Relaxed structures from a DFT study of an ordered monolayer of the carboxylic acid C3H6O2 (R-COOH → RCOO* + ½ H2, R = ethyl) on bare Ta(110)

They can include metastable forms, forms that only their symmetry keeps from distorting, and reference structures, such as a clean host or a free molecule. Many lattices were held, and may come from another functional. Learned potentials proposed many of the starting structures, and made any amorphous part.

A slab (6 C, 10 H, 4 O and 20 Ta atoms), relaxed in rev-vdW-DF2 with the first 10 atoms held:
40
Lattice="6.6556 5.3786 0 -3.8032 2.6893 0 0 0 30" pbc="T T F"
Ta -1.902 1.345 1
Ta 0.951 1.345 1
Ta 0 4.034 1
Ta 2.852 4.034 1
Ta 1.902 6.723 1
Ta 0 0 3.329
Ta -0.951 2.689 3.329
Ta 1.902 2.689 3.329
Ta 0.951 5.379 3.329
Ta 3.803 5.379 3.329
Ta 0.007 4.036 5.633
Ta 2.865 4.017 5.599
Ta 1.922 6.737 5.623
Ta 0.929 1.332 5.67
Ta -1.906 1.356 5.674
Ta 1.929 2.709 7.925
Ta 0.963 5.392 7.908
Ta 3.803 5.394 7.914
Ta -0.906 2.783 7.991
Ta 6.583 5.376 8.059
O 0.601 3.759 9.328
O 3.308 3.053 9.498
O 3.753 6.703 9.57
O -0.557 1.36 9.65
C -0.688 4.353 9.738
C 4.95 5.966 9.833
H 3.944 4.65 11.148
C 4.89 5.212 11.145
H 1.9 7.155 11.138
H -1.318 2.98 11.221
C -1.084 4.049 11.159
H 1.77 1.897 11.33
H 0.944 3.972 11.962
C -0.031 4.425 12.206
H 0.11 5.513 12.27
H -0.693 1.231 12.444
C 4.993 6.089 12.397
H 4.189 6.841 12.432
H -0.335 4.063 13.2
H 4.905 5.464 13.3

A slab (6 C, 10 H, 4 O and 20 Ta atoms), relaxed in rev-vdW-DF2 with the first 10 atoms held:
40
Lattice="6.6556 5.3786 0 -3.8032 2.6893 0 0 0 30" pbc="T T F"
Ta -1.902 1.345 1
Ta 0.951 1.345 1
Ta 0 4.034 1
Ta 2.852 4.034 1
Ta 1.902 6.723 1
Ta 0 0 3.329
Ta -0.951 2.689 3.329
Ta 1.902 2.689 3.329
Ta 0.951 5.379 3.329
Ta 3.803 5.379 3.329
Ta 0.937 1.312 5.601
Ta 0.011 4.022 5.591
Ta 2.855 4.046 5.616
Ta 4.726 6.728 5.706
Ta 1.897 6.754 5.697
Ta 1.912 2.61 7.834
Ta 0.91 5.336 7.909
Ta -0.937 2.698 7.978
Ta 3.648 5.333 8.032
Ta 0.047 0.065 8.072
O 3.269 3.528 9.353
O 0.95 3.745 9.366
O -0.958 1.365 9.631
O 3.385 6.778 9.626
C 2.176 4.425 9.71
C -2.113 2.139 9.894
H -0.828 4.387 11.095
C 2.208 4.831 11.177
H 1.887 5.879 11.236
H 0.672 0.658 11.292
C -2.217 2.73 11.289
H 4.384 5.096 11.327
H 1.452 4.224 11.696
H -0.119 2.911 11.788
C -1.025 3.536 11.764
C 3.548 4.652 11.887
H -2.402 1.887 11.981
H 3.77 3.59 12.045
H -1.203 3.923 12.78
H 3.506 5.135 12.876

A slab (6 C, 10 H, 4 O and 20 Ta atoms), relaxed in rev-vdW-DF2 with the first 10 atoms held:
40
Lattice="6.6556 5.3786 0 -3.8032 2.6893 0 0 0 30" pbc="T T F"
Ta -1.902 1.345 1
Ta 0.951 1.345 1
Ta 0 4.034 1
Ta 2.852 4.034 1
Ta 1.902 6.723 1
Ta 0 0 3.329
Ta -0.951 2.689 3.329
Ta 1.902 2.689 3.329
Ta 0.951 5.379 3.329
Ta 3.803 5.379 3.329
Ta 0.958 1.356 5.629
Ta 0.008 4.063 5.604
Ta 4.764 6.709 5.632
Ta 2.855 4.029 5.673
Ta 1.923 6.707 5.668
Ta -0.954 2.743 7.848
Ta -3.694 2.712 7.952
Ta 0.96 5.313 7.974
Ta 3.886 5.383 7.991
Ta 1.871 2.738 8.064
O 0.301 1.753 9.34
O 3.4 3.578 9.377
O 2.375 5.635 9.532
O 5.336 5.549 9.559
C -1.146 1.554 9.765
C 2.198 4.277 9.824
H -0.765 3.959 10.96
C -1.413 1.886 11.212
H 1.329 1.081 11.328
C 1.905 3.996 11.296
H 1.053 3.311 11.376
H 4.277 6.78 11.435
C -1.481 3.37 11.553
H 0.96 5.943 11.63
H 2.77 3.452 11.703
H -0.659 1.353 11.823
C 1.662 5.26 12.126
H 2.598 5.818 12.28
H -1.267 3.548 12.619
H 1.26 4.989 13.115

A slab (6 C, 10 H, 4 O and 20 Ta atoms), relaxed in rev-vdW-DF2 with the first 10 atoms held:
40
Lattice="6.6556 5.3786 0 -3.8032 2.6893 0 0 0 30" pbc="T T F"
Ta -1.902 1.345 1
Ta 0.951 1.345 1
Ta 0 4.034 1
Ta 2.852 4.034 1
Ta 1.902 6.723 1
Ta 0 0 3.329
Ta -0.951 2.689 3.329
Ta 1.902 2.689 3.329
Ta 0.951 5.379 3.329
Ta 3.803 5.379 3.329
Ta 0.945 1.337 5.578
Ta 0.002 4.043 5.606
Ta 2.856 4.026 5.65
Ta 1.904 6.71 5.691
Ta 4.75 6.722 5.664
Ta -3.735 2.736 7.947
Ta -0.982 2.709 7.94
Ta 1.843 2.675 7.949
Ta 0.869 5.336 7.961
Ta 3.821 5.356 7.978
O -1.279 1.021 9.358
O 3.122 6.734 9.543
C -2.288 1.994 9.742
O 4.167 3.742 9.768
O 1.981 3.29 9.993
C 3.073 3.744 10.484
H -0.511 3.866 10.763
C -2.156 2.498 11.165
H -2.969 3.233 11.29
C -0.811 3.121 11.517
H -0.011 2.367 11.55
H 2.746 5.413 11.66
C 3.069 4.368 11.841
H 5.207 4.748 11.925
H 4.278 7.037 11.851
H 2.265 3.894 12.427
H -0.861 3.612 12.503
C 4.409 4.351 12.57
H 0.879 6.017 12.867
H 4.356 4.965 13.482

A slab (6 C, 10 H, 4 O and 20 Ta atoms), relaxed in rev-vdW-DF2 with the first 10 atoms held:
40
Lattice="6.6556 5.3786 0 -3.8032 2.6893 0 0 0 30" pbc="T T F"
Ta -1.902 1.345 1
Ta 0.951 1.345 1
Ta 0 4.034 1
Ta 2.852 4.034 1
Ta 1.902 6.723 1
Ta 0 0 3.329
Ta -0.951 2.689 3.329
Ta 1.902 2.689 3.329
Ta 0.951 5.379 3.329
Ta 3.803 5.379 3.329
Ta 2.872 4.023 5.622
Ta 1.907 6.732 5.59
Ta 0.941 1.349 5.674
Ta -1.909 1.365 5.663
Ta 0.008 4.031 5.651
Ta 1.956 2.709 7.942
Ta 1.003 5.404 7.908
Ta 3.844 5.435 7.945
Ta 6.582 5.349 7.982
Ta -0.929 2.756 8.059
O 0.643 3.765 9.342
O 4.149 7.086 9.358
O 3.354 3.056 9.501
O -0.314 1.246 9.657
C -0.633 4.351 9.759
C 5.084 6.045 9.784
H 1.84 6.262 10.953
H 3.696 5.15 11.131
H -1.926 3.414 11.199
C -1.049 4.082 11.197
C 4.731 5.523 11.16
H 2.41 2.365 11.579
C 1.856 7.116 11.65
H 2.888 7.48 11.723
H 0.306 2.499 11.801
H 4.756 6.38 11.861
C 0.043 3.52 12.105
H 0.954 4.138 12.075
H 1.541 6.756 12.642
H -0.315 3.49 13.147

A slab (3 C, 5 H, 2 O and 12 Ta atoms), relaxed in rev-vdW-DF2 with the first 6 atoms held:
22
Lattice="4.754 2.6893 0 -3.8032 2.6893 0 0 0 30" pbc="T T F"
Ta -1.902 1.345 1
Ta 0.951 1.345 1
Ta 0 4.034 1
Ta 0 0 3.329
Ta -0.951 2.689 3.329
Ta 1.902 2.689 3.329
Ta 2.859 4.012 5.61
Ta 0.963 1.334 5.673
Ta 0.006 4.026 5.665
Ta -0.981 2.616 7.894
Ta 1.936 2.709 7.957
Ta 0.884 5.323 8.007
O 0.516 3.611 9.374
O 2.05 1.201 9.458
C 3.28 1.856 9.765
H -0.164 1.333 11.01
C 3.339 2.252 11.222
H -3.061 2.551 11.417
H 2.406 2.807 11.422
C -0.2 0.402 11.601
H -0.505 4.012 11.826
H -0.233 0.673 12.668

A slab (3 C, 5 H, 2 O and 12 Ta atoms), relaxed in rev-vdW-DF2 with the first 6 atoms held:
22
Lattice="4.754 2.6893 0 -3.8032 2.6893 0 0 0 30" pbc="T T F"
Ta -1.902 1.345 1
Ta 0.951 1.345 1
Ta 0 4.034 1
Ta 0 0 3.329
Ta -0.951 2.689 3.329
Ta 1.902 2.689 3.329
Ta 2.829 4.037 5.613
Ta 0.937 1.354 5.671
Ta -0.013 4.032 5.664
Ta -1.005 2.637 7.915
Ta 1.901 2.731 7.957
Ta 0.922 5.301 7.983
O -0.6 4.366 9.335
O 0.481 2.369 9.511
C 0.662 3.759 9.743
C 1.017 4.101 11.172
H 1.131 5.199 11.238
H 2.014 3.67 11.372
H -1.019 3.988 11.949
H -0.074 2.494 12.166
C -0.017 3.594 12.183
H 0.247 3.909 13.203

A slab (6 C, 10 H, 4 O and 28 Ta atoms), relaxed in rev-vdW-DF2 with the first 14 atoms held:
48
Lattice="-9.5081 2.6893 0 -0.9508 -5.3786 0 0 0 30" pbc="T T F"
Ta -2.852 -4.034 1
Ta -9.508 -1.345 1
Ta -6.656 -1.345 1
Ta -3.803 -1.345 1
Ta -0.951 -1.345 1
Ta -7.606 1.345 1
Ta -4.754 1.345 1
Ta -7.606 -2.689 3.329
Ta -4.754 -2.689 3.329
Ta -1.902 -2.689 3.329
Ta -8.557 0 3.329
Ta -5.705 0 3.329
Ta -2.852 0 3.329
Ta 0 0 3.329
Ta -9.524 -1.355 5.6
Ta -3.798 -1.368 5.618
Ta -6.649 -1.318 5.606
Ta -2.862 -4.044 5.678
Ta -0.953 -1.34 5.686
Ta -4.752 1.335 5.697
Ta -7.611 1.356 5.666
Ta -7.52 -2.607 7.931
Ta -8.658 -0.073 7.883
Ta -2.936 -0.078 7.947
Ta -1.976 -2.774 7.98
Ta -10.324 -2.678 8.015
Ta -4.697 -2.621 7.967
Ta -5.861 -0.052 7.998
O -2.366 -4.562 9.322
O -4.578 -4.049 9.508
O -8.909 1.209 9.534
O -6.569 1.299 9.485
C -3.294 -3.498 9.759
C -7.767 1.994 9.793
H -1.781 -1.402 10.938
H -7.618 -1.009 10.962
C -3.116 -3.103 11.204
C -8.739 -2.863 11.216
H -0.933 -2.938 11.214
H -9.716 -2.372 11.365
H -6.62 -2.405 11.428
H -3.989 -2.474 11.454
C -1.821 -2.352 11.497
C -7.598 -1.92 11.581
H -3.195 -4.022 11.818
H -7.775 1.627 11.878
H -1.742 -2.12 12.57
H -7.672 -1.621 12.639

A slab (6 C, 10 H, 4 O and 28 Ta atoms), relaxed in rev-vdW-DF2 with the first 14 atoms held:
48
Lattice="0 8.0679 0 -6.6556 2.6893 0 0 0 30" pbc="T T F"
Ta -1.902 1.345 1
Ta -5.705 4.034 1
Ta -2.852 4.034 1
Ta 0 4.034 1
Ta -3.803 6.723 1
Ta -0.951 6.723 1
Ta -4.754 9.412 1
Ta 0 0 3.329
Ta -3.803 2.689 3.329
Ta -0.951 2.689 3.329
Ta -4.754 5.379 3.329
Ta -1.902 5.379 3.329
Ta -5.705 8.068 3.329
Ta -2.852 8.068 3.329
Ta -0.939 6.746 5.591
Ta -4.76 9.368 5.62
Ta -1.892 1.37 5.654
Ta -5.708 4.042 5.672
Ta -2.856 4.035 5.668
Ta -6.64 6.725 5.661
Ta -3.809 6.696 5.685
Ta -0.011 8.058 7.844
Ta -3.882 2.577 7.863
Ta -1.815 5.458 7.911
Ta -0.964 2.752 7.986
Ta -4.769 5.299 8.005
Ta -5.658 8.017 8.1
Ta -2.825 8.084 8.054
O -3.237 4.937 9.449
O -2.496 2.717 9.487
C -2.151 4.062 9.749
O -3.081 8.046 10.142
O -5.302 7.812 10.159
C -4.188 7.977 10.779
H -0.798 6.206 10.981
H -0.682 3.632 11.214
C -1.63 4.195 11.166
C -1.445 5.623 11.656
H -2.413 6.132 11.713
H -2.352 3.669 11.822
C -4.215 8.082 12.278
H -2.892 1.719 12.512
H -5.143 8.612 12.549
H -2.063 8.225 12.612
H -0.995 5.625 12.662
H -4.337 7.053 12.672
C -2.986 8.756 12.881
H -3.067 8.786 13.977

A slab (6 C, 10 H, 4 O and 28 Ta atoms), relaxed in rev-vdW-DF2 with the first 14 atoms held:
48
Lattice="8.5572 8.0679 0 -3.8032 2.6893 0 0 0 30" pbc="T T F"
Ta -1.902 1.345 1
Ta 0.951 1.345 1
Ta 0 4.034 1
Ta 2.852 4.034 1
Ta 1.902 6.723 1
Ta 4.754 6.723 1
Ta 3.803 9.412 1
Ta 0 0 3.329
Ta -0.951 2.689 3.329
Ta 1.902 2.689 3.329
Ta 0.951 5.379 3.329
Ta 3.803 5.379 3.329
Ta 2.852 8.068 3.329
Ta 5.705 8.068 3.329
Ta -1.902 1.353 5.581
Ta 0.956 1.371 5.607
Ta 0.002 4.05 5.631
Ta 2.833 4.027 5.615
Ta 1.897 6.72 5.694
Ta 4.757 6.717 5.731
Ta 3.8 9.387 5.694
Ta 0.03 0.087 7.803
Ta -0.96 2.682 7.802
Ta 3.725 5.32 7.926
Ta 5.805 8.202 7.925
Ta 1.889 2.694 8.095
Ta 0.89 5.298 8.103
Ta 2.886 8.042 8.06
O 5.109 5.754 9.487
O 4.459 8.019 9.566
C 4.069 6.685 9.776
O 2.178 2.648 10.184
O 0.613 5.404 10.189
C -0.509 5.344 10.815
H 3.17 5.403 11.203
C 3.491 6.456 11.153
H 2.575 7.062 11.241
H 5.4 6.188 12.185
H 4.77 7.852 12.233
C -0.537 5.277 12.317
C 4.482 6.79 12.273
H 0.733 3.545 12.562
H -1.482 4.793 12.603
H 3.207 3.627 12.687
H 1.587 5.1 12.712
C 0.654 4.571 12.944
H 4.036 6.593 13.261
H 0.54 4.531 14.037

A slab (6 C, 10 H, 4 O and 28 Ta atoms), relaxed in rev-vdW-DF2 with the first 14 atoms held:
48
Lattice="0 8.0679 0 -6.6556 2.6893 0 0 0 30" pbc="T T F"
Ta -1.902 1.345 1
Ta -5.705 4.034 1
Ta -2.852 4.034 1
Ta 0 4.034 1
Ta -3.803 6.723 1
Ta -0.951 6.723 1
Ta -4.754 9.412 1
Ta 0 0 3.329
Ta -3.803 2.689 3.329
Ta -0.951 2.689 3.329
Ta -4.754 5.379 3.329
Ta -1.902 5.379 3.329
Ta -5.705 8.068 3.329
Ta -2.852 8.068 3.329
Ta 0 4.006 5.617
Ta -0.951 6.718 5.639
Ta -1.904 1.359 5.684
Ta -5.719 4.04 5.663
Ta -2.845 4.029 5.665
Ta -3.79 6.721 5.657
Ta -4.754 9.429 5.659
Ta -2.905 8.069 7.847
Ta -4.773 5.381 7.929
Ta -5.648 7.961 7.868
Ta -3.84 2.684 7.999
Ta -0.93 2.735 7.998
Ta -0.071 8.085 7.967
Ta -1.848 5.393 8.053
O -3.461 4.518 9.35
O -0.33 6.36 9.287
O -5.289 2.435 9.579
O -2.287 2.542 9.579
C -2.203 3.935 9.81
C -5.561 9.136 9.769
H -3.266 8.243 10.936
H -1.77 6.4 11.215
H -5.728 7.608 11.222
C -5.39 8.657 11.183
C -1.945 4.218 11.279
H -0.885 3.992 11.476
H -3.397 5.796 11.611
C -3.939 8.764 11.64
H -3.619 1.744 11.686
H -2.53 3.472 11.849
C -2.321 5.617 11.755
H -6.046 9.255 11.846
H -3.808 8.31 12.634
H -2.098 5.723 12.828

A slab (6 C, 10 H, 4 O and 28 Ta atoms), relaxed in rev-vdW-DF2 with the first 14 atoms held:
48
Lattice="-9.5081 2.6893 0 -0.9508 -5.3786 0 0 0 30" pbc="T T F"
Ta -2.852 -4.034 1
Ta -9.508 -1.345 1
Ta -6.656 -1.345 1
Ta -3.803 -1.345 1
Ta -0.951 -1.345 1
Ta -7.606 1.345 1
Ta -4.754 1.345 1
Ta -7.606 -2.689 3.329
Ta -4.754 -2.689 3.329
Ta -1.902 -2.689 3.329
Ta -8.557 0 3.329
Ta -5.705 0 3.329
Ta -2.852 0 3.329
Ta 0 0 3.329
Ta -2.868 -4.037 5.625
Ta -3.808 -1.337 5.647
Ta -7.615 1.35 5.613
Ta -6.661 -1.352 5.666
Ta -9.511 -1.342 5.675
Ta -0.947 -1.344 5.678
Ta -4.765 1.336 5.66
Ta -7.657 -2.743 7.924
Ta -4.778 -2.705 7.946
Ta -1.998 -2.717 7.919
Ta -2.85 0.032 7.881
Ta -5.698 -0.099 7.977
Ta -0.025 -0.043 8.002
Ta -8.558 0.076 7.967
O -7.252 -1.008 9.329
O -1.595 -0.961 9.335
O -6.166 -3.005 9.504
O -10.014 -0.286 9.473
C -5.989 -1.616 9.763
C -0.342 -1.59 9.756
H -9.308 -2.241 11.041
H -4.575 0.48 11.117
C -5.701 -1.382 11.228
C -9.533 1.31 11.217
H -6.321 0.709 11.33
H -1.518 -4.652 11.406
H -8.672 0.653 11.434
H -4.812 -1.992 11.466
C -10.172 -2.628 11.607
C -5.468 0.073 11.616
H -6.549 -1.811 11.799
H -0.881 -1.771 11.802
H -9.934 -2.564 12.68
H -5.329 0.163 12.705
